LDA run on Mg2VIn3S8 (R-3m) finished: density of states within about 0.4 eV of the Fermi level = 0.270 states/eV per atom, spin polarisation near the Fermi level = 99.40 %, largest spin moment on one atom = 2.160 μB
PBEsol run on ZrNbSi2Bi2 (P4mm) finished: density of states within about 0.4 eV of the Fermi level = 0.352 states/eV per atom
r²SCAN+D3(BJ)-ATM run on monoclinic ZnInAl10 (C2/m, no. 12) finished: density of states within about 0.4 eV of the Fermi level = 0.319 states/eV per atom, energy of mixing from ZnAl5 and InAl5 in the Cmmm structure = 11.42 meV/atom
vdW-DF-cx run on Hf3S3Se2Te (P3m1) (remark: doubtful) finished: density of states within about 0.4 eV of the Fermi level = 0.177 states/eV per atom
r²SCAN+rVV10 run on orthorhombic Ti4Mn3Rh (Pmmm, no. 47), point defect Cu_Mn (site 1 of 2), 1 in every 12 substituted (remark: doubtful) finished: density of states within about 0.4 eV of the Fermi level = 0.672 states/eV per atom, spin polarisation near the Fermi level = -51.06 %, net spin moment of the cell = 3.399 μB, largest spin moment on one atom = 1.309 μB
r2SCAN run on monoclinic La6In2Au10Ag3Ga9 (P2, no. 3), two widely spaced dopants finished: density of states within about 0.4 eV of the Fermi level = 0.498 states/eV per atom, interaction energy of the pair (negative for attraction) = 0.191 eV
r2SCAN run on CrWN2 (Cm), Ni substituting for Cr, 1 in 8 finished: density of states within about 0.4 eV of the Fermi level = 0.320 states/eV per atom, spin polarisation near the Fermi level = -5.93 %, net spin moment of the cell = 3.393 μB, largest spin moment on one atom = 2.936 μB
PBEsol run on hexagonal Zr2TiN3 (P-62c, no. 190) finished: density of states within about 0.4 eV of the Fermi level = 0.571 states/eV per atom, energy of mixing from TiN and ZrN in the P-62m structure = 49.18 meV/atom
N12 run on tetragonal In3S4 (I41/amd, no. 141), point defect W_In (6-fold site), 1 in every 12 substituted finished: density of states within about 0.4 eV of the Fermi level = 0.299 states/eV per atom
revTPSS run on hexagonal Ti6Ga2As (P-62m, no. 189), point defect Li_Ga, dopant: Li, 16.7% finished: density of states within about 0.4 eV of the Fermi level = 0.984 states/eV per atom
AM05 run on rhombohedral BaSrPtZn (R3m, no. 160), point defect Mg_Sr, 1 in every 7 substituted finished: density of states within about 0.4 eV of the Fermi level = 0.584 states/eV per atom
r2SCAN run on cubic Pd3PtCu4 (Im-3m, no. 229) (remark: doubtful: the average over energy may be far from the value at the Fermi level itself, and can even change the other way) finished: density of states within about 0.4 eV of the Fermi level = 1.088 states/eV per atom